Calculated properties

Within r2SCAN on HSE06 geometries, Li at an interstitial site complexed with a substitutional N impurity at the O site in monoclinic hafnium dioxide (charge +1, spin 1/2, on the O site with 3 Hf at a mean 2.08 Å, about C1 symmetry, nucleus: Hf with 6 O at 2.05 to 2.24 Å and 1 N at 2.14 Å, 2.14 Å from the atom with the most spin) (remark: this charge is never the stable one) is found to have a net spin within the atom's Voronoi cell of 0.002 electrons.

Within r2SCAN on HSE06 geometries, Ag at an interstitial site in 4H-carborundum (4H polytype, charge 0, spin 1/2, about Cs symmetry, nucleus: Si with 4 C at 1.85 to 1.91 Å and 1 Si at 2.44 Å, 2.44 Å from the atom with the most spin) (remark: this charge is never the stable one) is found to have a net spin within the atom's Voronoi cell of 0.043 electrons.

Within PBEsol on HSE06 geometries, Fe at an interstitial site complexed with substitutional Au in diamond cubic elemental silicon (charge 0, spin 3/2, about Cs symmetry, nucleus: Si with 4 Si at 2.34 to 2.41 Å and 1 Fe at 2.40 Å, 2.4 Å from the atom with the most spin, mean of 2 alike) (remark: another electronic state than HSE06's; not a gapped ground state in this method) is found to have a net spin within the atom's Voronoi cell of 0.080 electrons.